Si–O bond-breaking reaction of HF with the hafnium silicate cluster SiF3-OHf(OH)3 in water, 3 added explicit waters, c(etchant) = 1 mol/L, along the associative path / LC-ωPBE-D3(BJ)/SMD//B3LYP-D4 (remark: this method missed its lab check; the metal has fewer neighbors than in many solids, so may react far more easily than its film; the metal may hold too few waters; forms with a further bridge, which can be much lower, were left out) / Gibbs energy of activation at 25 °C taken as the largest increase from the reactants or any preceding minimum 39.6 kJ/mol / lg(k/s⁻¹) per bond from Eyring theory at 25 °C and c(etchant) = 1 mol/L 5.9
Si-N cleavage reaction in the SiN_x wet etch by aqueous H3PO4 (model cluster Si(OH)3-NHSi(NH2)3), 3 extra explicit H2O, [etchant] = 1 M, associative alternative to the lowest pathway found / ωB97M-V/SMD//B3LYP-D4 (remark: this method missed its lab check; ωB97M-V's Si-N barriers are far below those from measured etch rates) / Gibbs energy of activation at 25 °C taken as the largest increase from the reactants or any preceding minimum 55.4 kJ/mol